At the PET-OMAD-S (machine-learned potential) level, tetragonal Sn₂LaNaO₆ (P4/mmm, no. 123) (under 12 GPa pressure) shows a mean atomic volume of 12 A^3/atom.

At the CHGNet 0.3.0 (machine-learned potential) level, ZnB2CSi (Pmn21) (-1.2% uniaxial strain along [100]) shows a mean atomic volume of 13 A^3/atom.

At the DFT (LDA) level, orthorhombic SnZr₄Hf₃ (Pmm2, no. 25) (remark: doubtful: it includes the strain energy of another functional's geometry) shows an E_f of -0.1 eV atom⁻¹.

At the rigid-ion Morse (force field) level, Cu2O (Pn-3m) (-1.2% biaxial strain in the (001) plane) shows a softest optical mode frequency at q = 0 (negative if unstable) of -35.55 cm-1.

According to rSCAN, HfPt2Se6 (P-3m1) (+1% uniaxial strain along [1-100], other dimensions held) has a density of electronic states g(E) within roughly 0.2 eV on either side of the Fermi level of 0.102 states/eV per atom.

At the DFT-PBE level, tetragonal SnGeN₂ (I4̄2d, no. 122) (under 9 GPa pressure) shows a lattice constant a of 5.574 angstrom, a unit-cell parameter c of 7.018 angstrom, a ρ of 6.681 g/cm³, an average nearest-neighbor distance ⟨dNN⟩ of 2.033 angstrom, a shortest Ge nearest-neighbour distance of 1.874 angstrom and a longest Ge bond length in the first coordination shell of 1.874 angstrom.

At the DFT-PBE level, monoclinic Al₂GeSiO₇ (Cm, no. 8) shows an E_f of -2.5 eV atom⁻¹.

At the PET-MAD-S 1.6 (machine-learned potential) level, monoclinic Ru₂NbZrSi₂ (Pm, no. 6) (+1% strain applied along the [100] axis) shows an energy relative to the unstrained structure of 1.155 meV/atom and a tension-positive uniaxial stress of 2.428 GPa.

According to PET-OMat-S (machine-learned potential), TaNb3Co8 (R3m) has a Hill-averaged shear modulus GH of 113.0 GPa, a Young's modulus E in the Hill approximation of 286.7 GPa, an elastic stiffness c11 of 365.5 GPa, an elastic stiffness c12 of 132.7 GPa, an elastic stiffness c13 of 121.6 GPa and an elastic stiffness c33 of 377.0 GPa.

At the DFT-PBEsol level, tetragonal SnMg₂SiN₄ (I4̄, no. 82) ((001)-plane biaxial strain: -1%) shows a strain perpendicular to the (001) plane of 1.381 %.

According to DFT-PBEsol, osbornite (TiN) (remark: without LO-TO splitting) has a highest-frequency Γ mode without LO–TO splitting of 537 cm-1.

At the DFT-PBEsol level, wurtzite SiC (shear strain of +2.25% between the [0001] and [11̄00] directions) shows an average nearest-neighbor distance ⟨dNN⟩ of 1.878 angstrom, a shortest Si nearest-neighbour distance of 1.877 angstrom and a longest Si bond length in the first coordination shell of 1.897 angstrom.